Simulation summary

With rev-vdW-DF2, we obtain for the ε-TaN(101̄1) surface reaction Ta(CH₃O)(NH₂)(ad) + H(ad) → Ta(NH₂)(ad) + CH₃OH(ad) (N termination) (remark: the saddle is only one stage's, and another may be higher; DFT didn't follow the whole path) a tantalum-oxygen distance in the activated complex (bond being broken) of 4.58 Å, an O-H bond length in the transition state (forming bond) of 0.98 Å, an abs(ν_imag) at the TS, rigid slab of 99 cm⁻¹, a net Bader charge of the adsorbate at the transition state of 0.68 e and a change in forward activation energy on including zero-point energy of 0.04 eV.